crystal, symmetry, system, method, surface energy [J/m²]
TiTa, Cmmm, "(100) surface, 9.3 Å film", PET-OMat-S (machine-learned potential), 1.85
RhNiCuZn(110) slab, F-43m, 8.2 Å film, DFT-PBEsol, 1.89